Calculated properties

r2SCAN run on Mo3Pt2W3 (P-4m2, no. 115), point defect Vac_Pt[0] (next to 8 Mo and 4 W), supercell size: 32 atoms, reference: pure elements finished: defect formation energy = 4.26 eV
r²SCAN+D3(BJ) run on AlMg3Pd4 (I4/mmm, no. 139), point defect Vac_Al[0], supercell size: 32 atoms, reference: pure elements finished: defect formation energy = 2.76 eV
PET-OMat-S (machine-learned potential) run on Bi2KMg2Na (P4mm, no. 99), point defect Vac_Mg[0], supercell size: 24 atoms, reference: pure elements finished: defect formation energy = 1.72 eV
r2SCAN run on As2BiLa6P3 (C2/m, no. 12), point defect Bi_i[0], supercell size: 36 atoms, reference: pure elements finished: defect formation energy = 2.79 eV
MACE-MPA-0 (machine-learned potential) run on MnCoAl2 (Fm-3m), neutral Al vacancy, 32-atom cell, from the pure elements finished: defect formation energy = 2.76 eV
r2SCAN run on Ir3PtNi4Si8 (Pm), neutral Ni vacancy (site 4 of 4), 32-atom cell, from the pure elements finished: defect formation energy = 2.06 eV
r²SCAN+rVV10 run on Ba3Ti4O9 (R-3m), neutral Ti vacancy (site 2 of 2), 32-atom cell, from the pure elements finished: defect formation energy = 1.95 eV
MS1 run on Ge2O8TiZr (Cm, no. 8), point defect H_i[0], supercell size: 36 atoms, reference: pure elements (remark: doubtful: it includes the strain energy of another functional's geometry) finished: defect formation energy = 0.82 eV